Simulation summary

At the r2SCAN+rVV10 level, the etch step (*O)2SiF2 + CH3F(g) → (*O)SiF3 + *OCH3 (CH3F breaking the Si-O back bond) on a-SiO2 with a surface fluorine concentration of 4.1 at./nm² (Si site with initial bond lengths Si-F 1.56, 1.58 Å and Si-O 1.60, 1.61 Å, breaking the 1.61 Å bond, 1.45 nm² cell) (remark: one edge is a state of the slab's back; one patch of a glass that a learned potential made; one site of one small amorphous model; the surface is metastable, as it has a lower form) shows an E_HOMO (slab, before reaction, vs. vacuum) of -8.84 eV and an E_LUMO (slab, before reaction, vs. vacuum) of -2.35 eV.